r2SCAN molecular dynamics run on MgO(100) with each replaced O exchanged for 2 F, 5.7 per nm², starting from the bare surface, recoil ejection of Mg from the surface, 0 K, 1.41 nm² cell, one trajectory: Mg kicked outward along the normal with 13.92 eV, 3 Mg-O and 2 Mg-F bonds to the surface, 2.27 Å below the topmost atom finished: upward displacement of the Mg atom at 51.69 fs = 3.55 angstrom, upward displacement of the Mg atom at 65.86 fs = 4.07 angstrom, upward displacement of the Mg atom at 82.29 fs = 4.58 angstrom, upward displacement of the Mg atom at 100 fs = 5.08 angstrom, upward displacement of the Mg atom at 118 fs = 5.56 angstrom